Within r²SCAN+rVV10, the reaction Hf(NMe2)4 → Hf(NMe2)3* + NMe2* (Hf(NMe2)4 = tetrakis(dimethylamido)hafnium) at a full inhibitor layer of acetylacetone (enol) (bound by Hacac → C5H7O2* + ½ H2; 3.3 per nm²), less one molecule per cell, on clean (110) surface of molybdenum (simulation cell cross-section 1.54 nm²) (remark: an unconfirmed saddle) is found to have a transition-state Bader charge of the reacting Hf atom of 2.44 e and a transition-state Bader charge of the reacting N atom of -1.21 e.
the gas-phase dissociative electron attachment e⁻ + TaF4(OH) → TaF3(OH) + F⁻ was studied in B2GP-PLYP-D3(BJ)//ωB97X-D3(BJ) (remark: not checked against measurements), where its thermodynamic threshold (T = 0 K) equals 2.69 eV.
Within ωB97M-V//ωB97X-D3(BJ), the gas-phase unimolecular decomposition of the GaF(OH)₂ cation to the GaF(OH) cation and neutral OH (remark: not checked against measurements) is found to have an E_diss at 0 K of 1.38 eV.
Within r²SCAN+rVV10, polar orthorhombic (Pca21) Hf0.5Zr0.5O2 with Gd on 6.25% of the cation sites and compensating vacancies on 1.56% of the O sites ((111) film at -2% biaxial strain, one quasi-random Hf15Zr15Gd2O63 cell, uniform polarization reversal with the polar and spacer layers swapping roles) is found to have a mean anion displacement relative to the cations of 0.566 Å and a mean effective charge of an anion over its switching displacement of -1.97 e.
The reaction O-[C3H9Si]* + AlMe2(OiPr) → O-AlMe(OiPr)* + [C3H9Si]Me (AlMe2(OiPr) = isopropoxodimethylaluminium) at a full inhibitor layer of (dimethylamino)trimethylsilane (bound by SiMe3(NMe2) + H* → SiC3H9* + C2H7N; 2.7 per nm²) on amorphous Al2O3 with 7.2 OH per nm² (1.11 nm² cell, gas at 10 Pa) was studied in transition-state theory on rev-vdW-DF2//r²SCAN+rVV10 (remark: not checked against measurements; one patch of a glass that a learned potential made; the slab has a lower form; with estimated vibrations), where its lg(r_net / s⁻¹) per site, competing pathways excluded, T = 150 °C equals -12.0, its lg(r_net / s⁻¹) per site, competing pathways excluded, T = 250 °C equals -10.9 and its lg(r_net / s⁻¹) per site, competing pathways excluded, T = 350 °C equals -10.1.
Within GGA-PBEsol, ScCuSi (space group #62) (after r2SCAN structural relaxation, unit cell with b < a < c) is found to have a G/A (ballistic) across (001) of 0.280 ×10¹⁵ S/m², a G/A (ballistic) across (100) of 0.181 ×10¹⁵ S/m², a G/A (ballistic) across (010) of 0.277 ×10¹⁵ S/m², a G/A (ballistic) across (110) of 0.259 ×10¹⁵ S/m², a G/A (ballistic) across (101) of 0.240 ×10¹⁵ S/m² and a G/A (ballistic) across (011) of 0.273 ×10¹⁵ S/m².
the gas-phase dissociative electron attachment e⁻ + YMe2(OH) → YMe2⁻ + OH was studied in B2GP-PLYP-D3(BJ)//ωB97X-D3(BJ) (remark: not checked against measurements), where its thermodynamic threshold (T = 0 K) equals 4.50 eV.
An O atom (bonded to 1 In, 1 Ga and 1 Zn; 3.83 Å from the defect) at interstitial H (charge -1; as H on metal; nearest metals In at 1.9 Å, In at 2.0 Å, Ga at 3.2 Å, Ga at 3.3 Å and Ga at 3.4 Å) in InGaZnO₄ with an amorphous structure was studied in r²SCAN (remark: not checked against measurements; a learned potential made the glass; usually not the lowest form at this charge; includes a lasting rearrangement of the glass; without the cell's charged background, about 0.2 eV higher per unit of positive charge; with the core hole its sign may differ), where its O 1s binding energy shift without final-state effects, relative to the O average in the defect-free film equals -0.17 eV and its defect-induced initial-state shift in the O 1s binding energy of the same atom equals -0.23 eV.